PET-MAD-S 1.6 (machine-learned potential) predicts that RaPdCl6 [R-3m] has a lowest optical phonon at the zone centre (negative if imaginary) of -27.16 cm⁻¹.
PET-MAD-S 1.6 (machine-learned potential) gives Ti6Ga2C [P4/mmm] (+2% uniaxial strain along [001]) a lowest optical phonon at the zone centre (negative if imaginary) of 121.4 cm⁻¹.
PET-OMAD-S (machine-learned potential) predicts that Zr2Ti2SnSb [I4mm] has a lowest optical phonon at the zone centre (negative if imaginary) of 83.87 cm⁻¹.
SevenNet-l3i5 (machine-learned potential) gives Ta2MoB4 [Immm] a lowest optical phonon at the zone centre (negative if imaginary) of 78.50 cm⁻¹.